With r²SCAN + spin-orbit coupling, we obtain for Ti4FeZn3 (P4/mmm) a m$_{L}$(Fe) with spins along the c direction of 0.026 μ_B and an orbital magnetic moment of iron with spins along the a axis of 0.027 μ_B.
With r²SCAN + spin-orbit coupling, we obtain for tetragonal Zr$_{2}$CrPd (P4/mmm, #123) a m$_{L}$(Zr) with spins along the c direction of -0.011 μ_B and an orbital magnetic moment of zirconium with spins along the a axis of -0.010 μ_B.